First-principles data

Task: estimate the band alignment (HSE06, as a correction to r2SCAN+rVV10) result for the PrCsBr4(100) surface [P4/nbm, tetragonal] (against: GaAs) (remark: about 1.3 eV more on a face of like energy; 4f levels left out).
Answer: ΔEc relative to GaAs (HSE06, most stable surface) -0.34 eV and barrier height min(Φe, Φh) from GaAs at the HSE06 level -0.34 eV

Task: estimate the band alignment (HSE06, as a correction to r2SCAN+rVV10) result for the (100) surface of GeSi2O6 [Pnma] (against: GaAs).
Answer: ΔEc relative to GaAs (HSE06, most stable surface) 0.10 eV, hole barrier height Φh from GaAs (HSE06, most stable facet) 4.45 eV and barrier height min(Φe, Φh) from GaAs at the HSE06 level 0.10 eV